Computed values

actinium cobalt oxide (AcCoO3) (R-3c) / DFT-r2SCAN / mass that the first step gives off as O2: 7.2 %
Co7(CO3)(P2O7)3 (P-1) / r2SCAN+U / mass that the first step gives off as O2: 3.2 %
Co2As2O7 (P3) / r2SCAN+U / mass that the first step gives off as O2: 2.8 %
CaBi(AsO4)Cl2 (P-1) / r2SCAN+rVV10 / mass that the first step gives off as O2: 2.3 %
zinc gold indium oxide (Zn2AuInO4) (R3m), species: O2, start: crystal / DFT-r2SCAN / mass that the first step gives off as O2: 1.6 %
Sn(PO4)Cl (C2/c) / DFT-r2SCAN / mass that the first step gives off as O2: 3.2 %
Ni3(PO4)2 (R-3m), species: O2, start: crystal / r2SCANh / mass that the first step gives off as O2: 19.7 %